Task: estimate the PBEsol result for Nb6PtAg (space group Pm-3).
Answer: minimum optical phonon frequency ω_min at the Γ point (imaginary modes negative) 94.36 1/cm

Q: What does PBEsol give for LaScRu (space group P4/nmm)?
A: The K0 is 81 GPa.

Task: estimate the r2SCAN result for ordered Sc0.5In0.5N (space group R-3m).
Answer: minimum optical phonon frequency ω_min at the Γ point (imaginary modes negative) 139.0 1/cm, average lattice thermal conductivity at 300 K 14.47 W m⁻¹ K⁻¹, lattice thermal conductivity perpendicular to the c axis at 300 K 15.02 W m⁻¹ K⁻¹, c-axis component of the lattice thermal conductivity tensor at 300 K 13.36 W m⁻¹ K⁻¹ and κl,avg (300 K, no isotope scattering) 14.48 W m⁻¹ K⁻¹

Q: What does LDA give for SnSi5 (space group I-4m2) (-1.5% strain applied along the [001] axis) (remark: doubtful: the gap is so narrow that the bands may be crossed or inverted)?
A: The calculated smallest direct gap is 0.167 eV.

Q: What does vdW-DF2 give for MgZr2Zn (space group P4mm)?
A: The average DOS within approximately ±0.2 eV of the Fermi level is 0.857 states/eV per atom and the avg. Fermi velocity vF is 3.245 10⁵ m/s.

Q: What does r2SCAN give for Li2BaMg2Ga2 (space group R-3m)?
A: The ρab (phonon-limited, 300 K) is 33.55 uOhm cm, the phonon resistivity ρph parallel to c at T = 300 K is 108.5 uOhm cm, the electron-phonon coupling parameter is 0.608 and the conduction-electron mean free path at 300 K is 4.641 nm.

Q: What does HSE06 give for anatase titania (shear strain of +1.5% between the [001] and [100] directions)?
A: The calculated band-gap energy is 3.61 eV.
Experimentally, unstrained TiO2 (anatase, I41/amd) has a band gap of 3.2 eV (bulk value).

Q: What does r2SCAN+SOC give for TiRh2Si (space group Fmmm)?
A: The average DOS within approximately ±0.4 eV of the Fermi level is 0.479 states/eV per atom.